Simulation summary

[HSE] Ga3NPSb (C2): DOS within ~0.4 eV of E_F = 0.094 states/eV per atom